Calculated properties

* NbWMoS6 (space group Cm): r2SCAN+D3(BJ) density of states within about 0.2 eV of the Fermi level 0.304 states/eV per atom
* AlGa (space group R-3m), under +4.5% shear between [1-100] and [0001]: DFT-PBEsol density of states within about 0.2 eV of the Fermi level 0.412 states/eV per atom, mean Fermi velocity 14.12 10⁵ m/s, energy relative to the unstrained cell 0.234 meV/atom, shear stress 0.169 GPa
* antiperovskite BInSc3, external pressure of 3 GPa: LAK density of states within about 0.2 eV of the Fermi level 0.841 states/eV per atom
* collapsed tetragonal As2Fe2La (space group I4/mmm): WC density of states within about 0.2 eV of the Fermi level 0.753 states/eV per atom
* cubic CW, -1.5% equibiaxial strain in (110): DFT-PBE density of states within about 0.2 eV of the Fermi level 0.514 states/eV per atom, energy relative to the unstrained cell 9.483 meV/atom, mean in-plane stress, positive in tension -9.958 GPa
* S4VW (space group P-6m2), uniaxial [1-100] strain of +1%, laterally clamped: PBE+D3(BJ) density of states within about 0.2 eV of the Fermi level 0.301 states/eV per atom, spin polarisation near the Fermi level -40.49 %, largest spin moment on one atom 0.709 μB, energy relative to the unstrained cell 1.032 meV/atom, uniaxial stress, positive in tension 2.138 GPa
* CaCu2P2 (space group I4/mmm), keeping the CaPd2P2 lattice: DFT-r2SCAN density of states within about 0.2 eV of the Fermi level 0.215 states/eV per atom
* MoSi4Ti (space group Amm2): DFT-PBEsol density of states within about 0.2 eV of the Fermi level 0.615 states/eV per atom
* GeTa (space group F-43m): AM05 density of states within about 0.2 eV of the Fermi level 0.864 states/eV per atom, mean Fermi velocity 3.625 10⁵ m/s
* 1T-Te2V (space group P-3m1), +3% strain applied along the [0001] axis: PBE+D3(BJ) density of states within about 0.2 eV of the Fermi level 0.667 states/eV per atom, mean Fermi velocity 3.271 10⁵ m/s, spin polarisation near the Fermi level 1.41 %, largest spin moment on one atom 0.729 μB, energy relative to the unstrained cell 2.145 meV/atom, uniaxial stress, positive in tension 0.929 GPa
* LaRu3Si2 (space group P6/mmm), -1.5% strain applied along the [0001] axis: r2SCAN+SOC (remark: doubtful: it relaxed to a cell whose proportions differ from the given one's by over 8%) density of states within about 0.2 eV of the Fermi level 0.285 states/eV per atom, energy relative to the unstrained cell 3.058 meV/atom, uniaxial stress, positive in tension -4.009 GPa
* Li3Te3Tl (space group Pm-3m), (111) biaxial strain, ε∥ = +1%, ε⊥ = 0: DFT-PBEsol density of states within about 0.2 eV of the Fermi level 0.457 states/eV per atom